{"compound": "tetragonal barium titanate", "space_group": "P4mm, no. 99", "system": "Ti-site Mg (Mg_Ti), 12.5% Mg", "method": "DD-r²SCANH", "remark": "doubtful", "total spin magnetic moment of the cell [μ_B]": 0.500, "maximum spin magnetic moment on a single atom [μ_B]": 0.085}
{"compound": "RbP₂H₃O₆", "space_group": "P-1, no. 2", "system": "P-site Si (Si_P) (site 2 of 2), 1 in 4", "method": "PBEsol+D3(BJ)", "total spin magnetic moment of the cell [μ_B]": 1, "maximum spin magnetic moment on a single atom [μ_B]": 0.100}
{"compound": "ZrTiZn4", "space_group": "F-43m", "system": "Li substituting for Zn, 1 in 16", "method": "PBEsol", "remark": "doubtful", "total spin magnetic moment of the cell [μ_B]": 8.611}
{"compound": "magnesium palladium oxide (MgPd₃O₆)", "space_group": "Cmmm, no. 65", "system": "neutral Mg-site vacancy (V_Mg), 40-atom cell", "method": "LDA", "remark": "doubtful: the moment doesn't fit the electron count, so bands are partly filled on this k-mesh", "total spin magnetic moment of the cell [μ_B]": 0.693, "maximum spin magnetic moment on a single atom [μ_B]": 0.081}
{"compound": "α-lithium nitridovanadate", "system": "neutral vanadium-site vacancy (v_V), 48-atom cell", "method": "WC", "total spin magnetic moment of the cell [μ_B]": 5, "maximum spin magnetic moment on a single atom [μ_B]": 0.727}
{"compound": "LiNbO3-type zinc metagermanate", "system": "O-site P (P_O), 1 in 24", "method": "r2SCAN", "total spin magnetic moment of the cell [μ_B]": 1, "maximum spin magnetic moment on a single atom [μ_B]": 0.376}
{"compound": "SrCo2Zn3", "space_group": "P6/mmm", "system": "neutral Co vacancy, 36-atom cell", "method": "PBEsol", "total spin magnetic moment of the cell [μ_B]": 1.049, "maximum spin magnetic moment on a single atom [μ_B]": 0.932}
{"compound": "PdTeO₃", "space_group": "P2₁/m, no. 11", "system": "O-site N (N_O) (3-fold site), 1 in 18", "method": "TASK", "total spin magnetic moment of the cell [μ_B]": 0.996, "maximum spin magnetic moment on a single atom [μ_B]": 0.414}
{"compound": "BeAg2SnSe4", "space_group": "I-4", "system": "Bi substituting for Se, 1 in 16", "method": "PBEsol", "remark": "doubtful", "total spin magnetic moment of the cell [μ_B]": 0.092, "maximum spin magnetic moment on a single atom [μ_B]": 0.018}
{"compound": "Ag2SiS3", "space_group": "P21/c", "system": "Pt substituting for Ag (4-fold site), 12.5% Pt", "method": "OFR2", "total spin magnetic moment of the cell [μ_B]": 1, "maximum spin magnetic moment on a single atom [μ_B]": 0.413}
{"compound": "ordered Ge₀.₈₇₅Si₀.₁₂₅", "space_group": "Pm, no. 6", "system": "neutral Si-site vacancy (V_Si), 32-atom cell", "method": "LDA", "remark": "doubtful", "total spin magnetic moment of the cell [μ_B]": 0.000, "maximum spin magnetic moment on a single atom [μ_B]": 0.000}
{"compound": "In₇P₂As₃Sb₂", "space_group": "Cm, no. 8", "system": "In-site Fe (Fe_In) (site 1 of 7), 1 in 21", "method": "PBEsol+SOC", "remark": "doubtful: the moment doesn't fit the electron count, so bands are partly filled on this k-mesh", "total spin magnetic moment of the cell [μ_B]": 3.307, "maximum spin magnetic moment on a single atom [μ_B]": 2.807, "max. abs. orbital moment on a single atom [μ_B]": 0.129}